{"compound": "Ni2CoInBi intermetallic", "space_group": "P3m1", "method": "SevenNet-0 (machine-learned potential)", "remark": "doubtful: it relaxed to a cell whose proportions differ from the given one's by over 8%", "G_H [GPa]": 17.01, "Hill-averaged Young's modulus [GPa]": 47.47, "C11 [GPa]": 114.1, "C12 [GPa]": 77.56, "C13 [GPa]": 59.22, "C33 [GPa]": 81.94}
{"compound": "Li3SbTe3S", "space_group": "R3m", "method": "GGA-PBEsol", "G_H [GPa]": 3.69, "Hill-averaged Young's modulus [GPa]": 9.28, "C11 [GPa]": 10.06, "C12 [GPa]": 3.29, "C13 [GPa]": 4.84}
{"compound": "ZrPN3", "space_group": "Amm2", "method": "r²SCAN", "G_H [GPa]": 63.20, "Hill-averaged Young's modulus [GPa]": 169.2, "ν (Hill average)": 0.338, "v_L (polycrystal) [km s⁻¹]": 8.300, "polycrystalline shear wave velocity [km s⁻¹]": 4.102}
{"compound": "KNaCr2F8 (potassium sodium chromium fluoride)", "space_group": "Immm", "method": "PET-OMat-S (machine-learned potential)", "G_H [GPa]": 18.86, "Hill-averaged Young's modulus [GPa]": 48.80}
{"compound": "tetragonal YOCl", "space_group": "P4/nmm", "method": "GGA-PBEsol", "G_H [GPa]": 39.10, "Hill-averaged Young's modulus [GPa]": 102.0, "C11 [GPa]": 170.3, "C12 [GPa]": 55.75, "C13 [GPa]": 65.69}
{"compound": "BaSc2ZrO6", "space_group": "P21/c", "method": "MACE-MPA-0 (machine-learned potential)", "G_H [GPa]": 38.69, "Hill-averaged Young's modulus [GPa]": 102.6}
{"compound": "PbSn4Se5", "space_group": "I4/mmm", "method": "GGA-PBEsol", "G_H [GPa]": 30.97, "Hill-averaged Young's modulus [GPa]": 78.45, "C11 [GPa]": 96.38, "C12 [GPa]": 60.19, "C13 [GPa]": 11.46, "C33 [GPa]": 144.5}
{"compound": "ZrTi3Si4 (zirconium titanium silicide)", "space_group": "Pmc2_1", "system": "Pmc21 atomic arrangement with 40% mixed pairs", "method": "SevenNet-l3i5 (machine-learned potential)", "G_H [GPa]": 80.20, "Hill-averaged Young's modulus [GPa]": 203.8, "maximum zone-centre vibrational frequency of the computational cell [cm-1]": 430.5, "total energy with respect to the P21/m-ordered phase [meV/atom]": -4.967, "ν (Hill average)": 0.270, "v_L (polycrystal) [km s⁻¹]": 7.453}